formula	functional	result
Fm$\bar{3}$m Cu(111)/P4$_{2}$/mnm ZnF$_{2}$(110) interface	r²SCAN+rVV10	closest atomic contact across the interface 2.01 Å; interface dipole potential -0.942 eV
R$\bar{3}$m Sb$_{2}$Te$_{3}$(0001)/Pnnm OsSb$_{2}$(010) interface	r²SCAN+rVV10	ideal work of separation 0.397 J m-2; closest atomic contact across the interface 2.72 Å; interface dipole potential -0.0860 eV